Simulation summary

crystal; space group; method; enthalpy of formation [eV/atom]
triclinic PaAuCl₆; P1̄, no. 2; r²SCAN+rVV10; -1.67
orthorhombic AuFrS; Cmcm, no. 63; r²SCAN+rVV10; -0.84
monoclinic CeTlI₄; C2/m, no. 12; r²SCAN+rVV10; -1.30
cubic Sn₆Ir₇Y₄; Im3̄m, no. 229; r²SCAN; -0.77
ScPd8Sb2; Immm; r²SCAN; -0.58
monoclinic Cr₃P₄O₁₄; P2₁/c, no. 14; r²SCAN+U; -2.39
monoclinic C₆H₁₄O₉; C2/c, no. 15; r²SCAN+rVV10; -0.41
cubic PaB₃H₁₂; Fm3̄c, no. 226; r²SCAN; -0.20